Calculated properties

When a 2D slab of Mo3Te2Se4 is calculated with r²SCAN (remark: doubtful: it includes the strain energy of another functional's geometry), the energy of mixing from MoTe2 and MoSe2 as such sheets is 7.822 meV/atom.
When a 2D slab of Mo2Te3Se is calculated with GGA-PBE (remark: doubtful: it includes the strain energy of another functional's geometry), the energy of mixing from MoTe2 and MoSe2 as such sheets is -19.00 meV/atom.
We ran rSCAN on a 2D slab of MoTeSe (remark: doubtful: it includes the strain energy of another functional's geometry) and found that its energy of mixing from MoTe2 and MoSe2 as such sheets is -42.57 meV/atom.
When a 2D slab of Mo3Te5Se is calculated with GGA-PBEsol (remark: doubtful: the cell and its end members may not have kept one structure), the energy of mixing from MoTe2 and MoSe2 as such sheets is 6.017 meV/atom.